DFT results

With scalar-relativistic r²SCAN, we obtain for a free pair of neutral krypton and silver atoms (lowest electronic state found, unrestricted calculation) a ⟨S^2⟩ at 2.2 Å separation of 0.75, a ⟨S^2⟩ at 2.4 Å separation of 0.75, a ⟨S^2⟩ at 2.6 Å separation of 0.75, a ⟨S^2⟩ at 2.8 Å separation of 0.75 and a ⟨S^2⟩ at 3 Å separation of 0.75.
With scalar-relativistic r²SCAN, we obtain for a free pair of neutral neon and iron atoms (lowest electronic state found, unrestricted calculation) a ⟨S^2⟩ at 0.45 Å separation of 2.10, a ⟨S^2⟩ at 0.5 Å separation of 2.10, a ⟨S^2⟩ at 0.6 Å separation of 2.06, a ⟨S^2⟩ at 0.7 Å separation of 2.02, a ⟨S^2⟩ at 0.8 Å separation of 2.00 and a ⟨S^2⟩ at 0.9 Å separation of 2.01.
Calculations on an isolated pair of neutral Ne and Sb atoms (lowest electronic state found, spin-unrestricted) with scalar-relativistic r²SCAN yield a ⟨S^2⟩ at 3 Å separation of 3.75 and a ⟨S^2⟩ at 3.25 Å separation of 3.75.
With scalar-relativistic r²SCAN, we obtain for a free pair of neutral zirconium and cesium atoms (lowest electronic state found, unrestricted calculation) a ⟨S^2⟩ at 0.35 Å separation of 0.76, a ⟨S^2⟩ at 0.4 Å separation of 0.76, a ⟨S^2⟩ at 0.45 Å separation of 0.75, a ⟨S^2⟩ at 0.5 Å separation of 8.76, a ⟨S^2⟩ at 0.6 Å separation of 0.76 and a ⟨S^2⟩ at 0.7 Å separation of 0.77.
Calculations on a free pair of neutral argon and strontium atoms (lowest electronic state found, unrestricted calculation) with scalar-relativistic r²SCAN yield a ⟨S^2⟩ at 0.6 Å separation of 0.00, a ⟨S^2⟩ at 0.7 Å separation of 0.00, a ⟨S^2⟩ at 0.8 Å separation of 0.00, a ⟨S^2⟩ at 0.9 Å separation of 0.00, a ⟨S^2⟩ at 1 Å separation of 6.00 and a ⟨S^2⟩ at 1.1 Å separation of 6.00.
With scalar-relativistic r²SCAN, we obtain for a free pair of neutral antimony and tantalum atoms (lowest electronic state found, unrestricted calculation) a ⟨S^2⟩ at 0.9 Å separation of 0.00, a ⟨S^2⟩ at 1 Å separation of 0.00, a ⟨S^2⟩ at 1.1 Å separation of 2.01, a ⟨S^2⟩ at 1.2 Å separation of 2.01, a ⟨S^2⟩ at 1.3 Å separation of 2.15 and a ⟨S^2⟩ at 1.4 Å separation of 2.26.
Calculations on a free pair of neutral arsenic and barium atoms (lowest electronic state found, unrestricted calculation) with scalar-relativistic r²SCAN yield a ⟨S^2⟩ at 0.3 Å separation of 0.76, a ⟨S^2⟩ at 0.35 Å separation of 0.75, a ⟨S^2⟩ at 0.4 Å separation of 0.75, a ⟨S^2⟩ at 0.45 Å separation of 0.75, a ⟨S^2⟩ at 0.5 Å separation of 3.75 and a ⟨S^2⟩ at 0.6 Å separation of 8.76.
With scalar-relativistic r²SCAN, we obtain for a free pair of neutral sulfur and lutetium atoms (lowest electronic state found, unrestricted calculation) a ⟨S^2⟩ at 2 Å separation of 0.75.
Calculations on an isolated pair of neutral Be and Nb atoms (lowest electronic state found, spin-unrestricted) with scalar-relativistic r²SCAN yield a ⟨S^2⟩ at 0.1 Å separation of 3.75, a ⟨S^2⟩ at 0.125 Å separation of 3.75, a ⟨S^2⟩ at 0.15 Å separation of 3.75, a ⟨S^2⟩ at 0.2 Å separation of 3.75, a ⟨S^2⟩ at 0.25 Å separation of 3.75 and a ⟨S^2⟩ at 0.3 Å separation of 3.75.
With scalar-relativistic r²SCAN, we obtain for a free pair of neutral yttrium and antimony atoms (lowest electronic state found, unrestricted calculation) a ⟨S^2⟩ at 0.7 Å separation of 2.00, a ⟨S^2⟩ at 0.8 Å separation of 2.00, a ⟨S^2⟩ at 0.9 Å separation of 2.00, a ⟨S^2⟩ at 1 Å separation of 2.01, a ⟨S^2⟩ at 1.1 Å separation of 2.01 and a ⟨S^2⟩ at 1.2 Å separation of 2.01.
Calculations on a free pair of neutral nickel and yttrium atoms (lowest electronic state found, unrestricted calculation) with scalar-relativistic r²SCAN yield a ⟨S^2⟩ at 1.2 Å separation of 0.89, a ⟨S^2⟩ at 1.3 Å separation of 0.95, a ⟨S^2⟩ at 1.4 Å separation of 0.97, a ⟨S^2⟩ at 1.5 Å separation of 0.76, a ⟨S^2⟩ at 1.6 Å separation of 0.76 and a ⟨S^2⟩ at 1.8 Å separation of 0.76.
With scalar-relativistic r²SCAN, we obtain for an isolated pair of neutral Cl and K atoms (lowest electronic state found, spin-unrestricted) a ⟨S^2⟩ at 0.45 Å separation of 2.00, a ⟨S^2⟩ at 0.5 Å separation of 2.00, a ⟨S^2⟩ at 0.6 Å separation of 2.01, a ⟨S^2⟩ at 0.7 Å separation of 6.01, a ⟨S^2⟩ at 0.8 Å separation of 2.01 and a ⟨S^2⟩ at 0.9 Å separation of 2.00.
With scalar-relativistic r²SCAN, we obtain for a free pair of neutral indium and osmium atoms (lowest electronic state found, unrestricted calculation) a ⟨S^2⟩ at 1.5 Å separation of 0.76, a ⟨S^2⟩ at 1.6 Å separation of 1.08, a ⟨S^2⟩ at 1.8 Å separation of 3.79, a ⟨S^2⟩ at 2 Å separation of 3.80, a ⟨S^2⟩ at 2.2 Å separation of 3.78 and a ⟨S^2⟩ at 2.4 Å separation of 3.80.
Calculations on a free pair of neutral sodium and rubidium atoms (lowest electronic state found, unrestricted calculation) with scalar-relativistic r²SCAN yield a ⟨S^2⟩ at 1.1 Å separation of 0.00, a ⟨S^2⟩ at 1.2 Å separation of 0.00, a ⟨S^2⟩ at 1.3 Å separation of 0.00, a ⟨S^2⟩ at 1.4 Å separation of 0.00, a ⟨S^2⟩ at 1.5 Å separation of 0.00 and a ⟨S^2⟩ at 1.6 Å separation of 0.00.
Calculations on a free pair of neutral lithium and sodium atoms (lowest electronic state found, unrestricted calculation) with scalar-relativistic r²SCAN yield a ⟨S^2⟩ at 0.25 Å separation of 2.00, a ⟨S^2⟩ at 0.3 Å separation of 2.00, a ⟨S^2⟩ at 0.35 Å separation of 2.00, a ⟨S^2⟩ at 0.4 Å separation of 2.00, a ⟨S^2⟩ at 0.45 Å separation of 0.00 and a ⟨S^2⟩ at 0.5 Å separation of 0.00.
With scalar-relativistic r²SCAN, we obtain for a free pair of neutral silicon and barium atoms (lowest electronic state found, unrestricted calculation) a ⟨S^2⟩ at 1.2 Å separation of 0.00, a ⟨S^2⟩ at 1.3 Å separation of 0.00, a ⟨S^2⟩ at 1.4 Å separation of 0.00, a ⟨S^2⟩ at 1.5 Å separation of 0.00, a ⟨S^2⟩ at 1.6 Å separation of 0.00 and a ⟨S^2⟩ at 1.8 Å separation of 0.00.
With scalar-relativistic r²SCAN, we obtain for a free pair of neutral fluorine and cadmium atoms (lowest electronic state found, unrestricted calculation) a ⟨S^2⟩ at 1.1 Å separation of 0.75, a ⟨S^2⟩ at 1.2 Å separation of 0.75, a ⟨S^2⟩ at 1.3 Å separation of 0.75, a ⟨S^2⟩ at 1.4 Å separation of 0.75, a ⟨S^2⟩ at 1.5 Å separation of 0.75 and a ⟨S^2⟩ at 1.6 Å separation of 0.75.
With scalar-relativistic r²SCAN, we obtain for a free pair of neutral magnesium and nickel atoms (lowest electronic state found, unrestricted calculation) a ⟨S^2⟩ at 1 Å separation of 0.70, a ⟨S^2⟩ at 1.1 Å separation of 0.54, a ⟨S^2⟩ at 1.2 Å separation of 0.36, a ⟨S^2⟩ at 1.3 Å separation of 0.15, a ⟨S^2⟩ at 1.4 Å separation of 0.00 and a ⟨S^2⟩ at 1.5 Å separation of 0.00.
With scalar-relativistic r²SCAN, we obtain for an isolated pair of neutral Cl and Co atoms (lowest electronic state found, spin-unrestricted) a ⟨S^2⟩ at 1.1 Å separation of 2.01, a ⟨S^2⟩ at 1.2 Å separation of 2.01, a ⟨S^2⟩ at 1.3 Å separation of 2.01, a ⟨S^2⟩ at 1.4 Å separation of 2.01, a ⟨S^2⟩ at 1.5 Å separation of 2.01 and a ⟨S^2⟩ at 1.6 Å separation of 2.01.
With scalar-relativistic r²SCAN, we obtain for a free pair of neutral zinc and germanium atoms (lowest electronic state found, unrestricted calculation) a ⟨S^2⟩ at 2 Å separation of 2.01 and a ⟨S^2⟩ at 2.2 Å separation of 2.01.
With scalar-relativistic r²SCAN, we obtain for a free pair of neutral nickel and lanthanum atoms (lowest electronic state found, unrestricted calculation) a ⟨S^2⟩ at 0.3 Å separation of 0.75, a ⟨S^2⟩ at 0.35 Å separation of 0.75, a ⟨S^2⟩ at 0.4 Å separation of 0.75, a ⟨S^2⟩ at 0.45 Å separation of 3.76, a ⟨S^2⟩ at 0.5 Å separation of 8.75 and a ⟨S^2⟩ at 0.6 Å separation of 3.76.
With scalar-relativistic r²SCAN, we obtain for an isolated pair of neutral Al and Br atoms (lowest electronic state found, spin-unrestricted) a ⟨S^2⟩ at 0.2 Å separation of 2.00, a ⟨S^2⟩ at 0.25 Å separation of 2.00, a ⟨S^2⟩ at 0.3 Å separation of 6.00, a ⟨S^2⟩ at 0.35 Å separation of 2.08, a ⟨S^2⟩ at 0.4 Å separation of 2.02 and a ⟨S^2⟩ at 0.45 Å separation of 1.00.
Calculations on a free pair of neutral sodium and gallium atoms (lowest electronic state found, unrestricted calculation) with scalar-relativistic r²SCAN yield a ⟨S^2⟩ at 0.45 Å separation of 2.01, a ⟨S^2⟩ at 0.5 Å separation of 2.01, a ⟨S^2⟩ at 0.6 Å separation of 0.00, a ⟨S^2⟩ at 0.7 Å separation of 6.00, a ⟨S^2⟩ at 0.8 Å separation of 2.04 and a ⟨S^2⟩ at 0.9 Å separation of 2.02.
With scalar-relativistic r²SCAN, we obtain for a free pair of neutral xenon and gold atoms (lowest electronic state found, unrestricted calculation) a ⟨S^2⟩ at 0.9 Å separation of 1.23, a ⟨S^2⟩ at 1 Å separation of 0.76, a ⟨S^2⟩ at 1.1 Å separation of 0.75, a ⟨S^2⟩ at 1.2 Å separation of 0.75, a ⟨S^2⟩ at 1.3 Å separation of 0.75 and a ⟨S^2⟩ at 1.4 Å separation of 0.75.
Calculations on a free pair of neutral ruthenium and gold atoms (lowest electronic state found, unrestricted calculation) with scalar-relativistic r²SCAN yield a ⟨S^2⟩ at 1.5 Å separation of 3.76, a ⟨S^2⟩ at 1.6 Å separation of 3.76, a ⟨S^2⟩ at 1.8 Å separation of 3.79, a ⟨S^2⟩ at 2 Å separation of 3.78, a ⟨S^2⟩ at 2.2 Å separation of 3.78 and a ⟨S^2⟩ at 2.4 Å separation of 3.78.
Calculations on a free pair of neutral cobalt and palladium atoms (lowest electronic state found, unrestricted calculation) with scalar-relativistic r²SCAN yield a ⟨S^2⟩ at 0.7 Å separation of 3.75, a ⟨S^2⟩ at 0.8 Å separation of 3.75, a ⟨S^2⟩ at 0.9 Å separation of 3.76, a ⟨S^2⟩ at 1 Å separation of 3.76, a ⟨S^2⟩ at 1.1 Å separation of 3.76 and a ⟨S^2⟩ at 1.2 Å separation of 3.76.
With scalar-relativistic r²SCAN, we obtain for a free pair of neutral copper and rhodium atoms (lowest electronic state found, unrestricted calculation) a ⟨S^2⟩ at 1.3 Å separation of 0.00, a ⟨S^2⟩ at 1.4 Å separation of 0.00, a ⟨S^2⟩ at 1.5 Å separation of 0.00, a ⟨S^2⟩ at 1.6 Å separation of 0.00, a ⟨S^2⟩ at 1.8 Å separation of 2.02 and a ⟨S^2⟩ at 2 Å separation of 2.02.
Calculations on a free pair of neutral phosphorus and barium atoms (lowest electronic state found, unrestricted calculation) with scalar-relativistic r²SCAN yield a ⟨S^2⟩ at 2 Å separation of 0.76, a ⟨S^2⟩ at 2.2 Å separation of 0.76 and a ⟨S^2⟩ at 2.4 Å separation of 0.76.
With scalar-relativistic r²SCAN, we obtain for a free pair of neutral nickel and rhenium atoms (lowest electronic state found, unrestricted calculation) a ⟨S^2⟩ at 0.35 Å separation of 0.76, a ⟨S^2⟩ at 0.4 Å separation of 0.75, a ⟨S^2⟩ at 0.45 Å separation of 0.76, a ⟨S^2⟩ at 0.5 Å separation of 3.76, a ⟨S^2⟩ at 0.6 Å separation of 3.76 and a ⟨S^2⟩ at 0.7 Å separation of 3.81.
With scalar-relativistic r²SCAN, we obtain for an isolated pair of neutral Mn and Lu atoms (lowest electronic state found, spin-unrestricted) a ⟨S^2⟩ at 1.3 Å separation of 0.00, a ⟨S^2⟩ at 1.4 Å separation of 0.00, a ⟨S^2⟩ at 1.5 Å separation of 2.02, a ⟨S^2⟩ at 1.6 Å separation of 2.04, a ⟨S^2⟩ at 1.8 Å separation of 2.59 and a ⟨S^2⟩ at 2 Å separation of 6.32.
With scalar-relativistic r²SCAN, we obtain for an isolated pair of neutral Cu and Rb atoms (lowest electronic state found, spin-unrestricted) a ⟨S^2⟩ at 0.6 Å separation of 2.06, a ⟨S^2⟩ at 0.7 Å separation of 0.00, a ⟨S^2⟩ at 0.8 Å separation of 0.00, a ⟨S^2⟩ at 0.9 Å separation of 0.00, a ⟨S^2⟩ at 1 Å separation of 0.00 and a ⟨S^2⟩ at 1.1 Å separation of 0.00.
Calculations on an isolated pair of neutral Mg and Sr atoms (lowest electronic state found, spin-unrestricted) with scalar-relativistic r²SCAN yield a ⟨S^2⟩ at 1.8 Å separation of 2.05, a ⟨S^2⟩ at 2 Å separation of 2.07, a ⟨S^2⟩ at 2.2 Å separation of 2.08, a ⟨S^2⟩ at 2.4 Å separation of 2.02, a ⟨S^2⟩ at 2.6 Å separation of 2.03 and a ⟨S^2⟩ at 2.8 Å separation of 2.03.